Simulation summary

single interstitial Pd atom in a-Cu50Zr50, optimized from starting points in the largest free-volume pockets, avg. over sites by RPBE on r2SCAN geometries (remark: not checked against measurements; a learned potential made the glass) => solution energy relative to bulk Pd -0.73 eV
Ta2AlC (P63/mmc), Ni on C's site by RPBE on r2SCAN geometries (remark: not checked against measurements) => defect formation energy of dissolved Ni, carbon chemical potential from diamond, Ni from its bulk 4.30 eV
RhSi (Pnma, No. 62), carbon trapped by the silicon vacancy, 5 Rh around C, vacancy creation plus C insertion, diamond and elemental Si reservoirs by RPBE on rescaled r2SCAN geometries (remark: not checked against measurements) => solution energy E_sol excluding zero-point energy 4.01 eV
WSi2 (I4/mmm), Pd on Si's site, rich limits set by the pure elements or spontaneous vacancies, ignoring other compounds by optB86b-vdW on r2SCAN geometries (remark: not checked against measurements; may not be converged with the cell's size) => solution energy of Pd under W-rich conditions, relative to bulk Pd 1.19 eV, solution energy of Pd under Si-rich conditions, relative to bulk Pd 1.65 eV
Mo2C (Pbcn, No. 60), Zn replacing C, element-rich limits at μi = μi(pure element) or where a vacancy formation energy reaches zero, other compounds neglected by RPBE on r2SCAN geometries (remark: not checked against measurements) => solution energy of Zn under Mo-rich conditions, relative to bulk Zn 4.32 eV, solution energy of Zn under C-rich conditions, relative to bulk Zn 4.87 eV
W (Pm-3n, No. 223), Mn at a substitutional site, lowest-energy inequivalent site by DFT (r2SCAN) (remark: not checked against measurements) => solution energy of Mn relative to bulk Mn 0.40 eV
TiC (Fm-3m, No. 225), Pd replacing Ti by RPBE on r2SCAN geometries (remark: not checked against measurements) => Pd impurity formation energy, referenced to bulk Pd and bulk Ti 4.87 eV
Ti2AlC (P63/mmc, No. 194), Pd at an interstitial site by optB86b-vdW on r2SCAN geometries (remark: not checked against measurements) => solution energy of Pd relative to bulk Pd -0.18 eV
NiSi (Pnma, No. 62), Ir replacing Si by DFT (r2SCAN) (remark: not checked against measurements) => Ir impurity formation energy, referenced to bulk Ir and bulk Si 2.11 eV
single interstitial Ag atom in a-InGaZnO4, charge state +2, EF at midgap, averaged over the lowest-energy site of each cell by HSE06 on r2SCAN geometries (remark: not checked against measurements; a learned potential made the glass) => formation energy with μ_Ag set to the energy of an isolated Ag atom -1.98 eV
MoSi2 (I4/mmm, No. 139), B at an interstitial site, B in its ground-state site, adjacent to 4 Si and 4 Mo, alpha-rhombohedral boron as the reference state by PBEsol on rescaled r2SCAN geometries (remark: not checked against measurements) => solution energy E_sol excluding zero-point energy 2.05 eV
MoP (P-6m2), interstitial Au by optB86b-vdW on r2SCAN geometries (remark: not checked against measurements; it pushes an atom of P off its site) => solution energy of Au relative to bulk Au 7.03 eV